First-principles data

Formula, Symmetry, System, Theory, Density of states within about 0.4 eV of the Fermi level [states/eV per atom]
Nb2Pd, P4/nmm, "Li_Pd, 1 in 8", HSE12s, 0.678